At the hybrid DFT (HSE06) level, N_O point defect close to the interface of amorphous HfO2 on amorphous InGa3Zn2O8 (a-HfO2 side, 1.9 Å from interface 1, local coordination 3 Hf + 1 Zn) (remark: one site in one model; one charge is only metastable; includes a wider rearrangement of the stack; not converged with the cell's size; this method missed its lab check) shows an ε(+4/+3) − E_VBM, a-InGa3Zn2O8 of 3.08 eV, a thermodynamic transition level (+4/+3), energy below the conduction band minimum of amorphous InGa3Zn2O8 of -0.22 eV, an ε(+4/+3) − E_VBM, a-HfO2 of 2.53 eV, a thermodynamic transition level (+4/+3), energy below the conduction band minimum of amorphous HfO2 of 3.03 eV, an ε(+3/+2) − E_VBM, a-InGa3Zn2O8 of 3.36 eV and a thermodynamic transition level (+3/+2), energy below the conduction band minimum of amorphous InGa3Zn2O8 of -0.50 eV.